strained cells' stresses (r2SCAN+rVV10) gives Ga4GeSb2Te in I-42m a longitudinal modulus, as AMSET was given it of 99 GPa.
Boltzmann equation in the hybrid HSE06 predicts that CuCrTeO6 in P4_2nm (temperature: 300) (remark: without scattering by spins) has a mean lattice thermal conductivity at 300 K by the Boltzmann equation in HSE06 of 29.16 W/(m K), a lattice thermal conductivity in its worst direction at 300 K by the Boltzmann equation in HSE06 of 26.82 W/(m K) and a ratio of the best direction's lattice thermal conductivity to the worst's at 300 K by the Boltzmann equation in HSE06 of 1.26.
vdW-DF-cx gives L10 MnGa in P4/mmm a volume of 12.9 Å³/atom.
r2SCAN+rVV10 predicts that a (101)-oriented copper indium ditelluride surface in I-42d has a surface energy of 0.53 J/m2.
Meep, on r2SCAN predicts that Hf5O2N5 in C2/m has a contrast of the mask's dense lines of 99.8 % and a mask's difference in best focus between two pitches of 12.0 nm.
r2SCAN gives Ba3Ge2B6O16 in P-1 a density of 4.53 g/cm³, an energy above competing phases of -14 meV/atom and a cohesive energy of 6.22 eV/atom.
optB86b-vdW gives Ca7LaN3 in P3m1 a volume of 26.0 Å³/atom.
r2SCAN gives ordered HgTe0.2Se0.8 in I-4 a shear modulus of 14 GPa and a Young's modulus of 37 GPa.
r2SCAN predicts that a (011)-oriented Sr2Zn3O5 surface in Immm (remark: may be polar) has a surface energy of 1.46 J/m2.
HSE06 predicts that Sr2DyMoO6 in P2_1/c (remark: 4f levels left out) has a computed band gap of 1.21 eV.
a model fitted to full electron-phonon transport (PBEsol, on bands fitted to HSE06's, with spin-orbit coupling) gives ordered Mg0.25Cd0.25Zn0.5Te in I-42m (carriers: electrons) a best power factor with electrons, as a mean over directions, by a model fitted to full matrix elements of 7.3 μW/(cm K²).
DD-r2SCANH with spin-orbit coupling gives Cu2CdSiSe3S in Cm a computed band gap of 1.75 eV.